{"formula": "an O vacancy with added H near the interface of amorphous HfO2 on amorphous SiO2", "case": "5.5 Å into the amorphous HfO2 from interface 1", "xc": "HSE", "remark": "one site in one model; not checked against measurements", "binding energy (positive if bound) relative to interstitial H 3.8 Å into the amorphous HfO₂, Fermi level at the CBM of amorphous HfO₂ [eV]": -1.02}